Computed values

Compound	Space group	Functional	Remark	Result
CuAg3Zn2Si2Te8	No. 5	PBEsol	-	average distance between Cu and its 4 nearest neighbours 2.550 Å; average distance between Ag and its 4 nearest neighbours 2.705 Å
Cu3AgZn2Si2S8	No. 5	HSE06	-	average distance between Cu and its 4 nearest neighbours 2.357 Å; average distance between Ag and its 4 nearest neighbours 2.490 Å
Fe3CuSb4Te4	Pm	PBEsol	not the ground state	average distance between Cu and its 4 nearest neighbours 2.522 Å; average distance between Fe and its 4 nearest neighbours 2.476 Å
Cu3AgCd2Si2Te8	No. 5	HSE06	-	average distance between Cu and its 4 nearest neighbours 2.603 Å; average distance between Ag and its 4 nearest neighbours 2.753 Å